formula & system & method & remark & result \\
\hline
Ca/Si co-doped zinc-blende Al$_{0.67}$Sc$_{0.33}$N (8.33% Ca and 8.33% Si, as fractions of cation sites) & cell and ions relaxed to zero stress, single Al$_{24}$Sc$_{16}$Si$_4$Ca$_4$N$_{48}$ SQS cell & r2SCAN+rVV10 & - & mean Bader charge of Al 2.48 e; mean Bader charge of Sc 1.85 e; mean Bader charge of Ca 1.42 e; mean Bader charge of Si 3.11 e; mean Bader charge of N -2.23 e \\
zinc blende AlN doped with 16.7% Fe on the cation sites & cell and ions relaxed to zero stress, single Al$_{40}$Fe$_8$N$_{48}$ SQS cell & r2SCAN+rVV10 & an electronic state is unsure & mean Bader charge of Al 2.49 e; mean Bader charge of Fe 1.51 e; mean Bader charge of N -2.33 e \\
Ga/Lu co-doped zinc-blende AlN (8.33% Ga and 8.33% Lu, as fractions of cation sites) & cell and ions relaxed to zero stress, single Al$_{40}$Ga$_4$Lu$_4$N$_{48}$ SQS cell & r2SCAN+rVV10 & - & mean Bader charge of Al 2.49 e; mean Bader charge of Lu 1.91 e; mean Bader charge of Ga 1.61 e; mean Bader charge of N -2.37 e \\
layered h-AlN (constrained flat) doped with 2.08 cat.% Ca and with O on 2.08% of the anion sites & cell and ions relaxed to zero stress, single Al$_{47}$CaN$_{47}$O SQS cell & r2SCAN+rVV10 & - & mean Bader charge of Al 2.53 e; mean Bader charge of Ca 1.40 e; mean Bader charge of N -2.52 e; mean Bader charge of O -1.74 e \\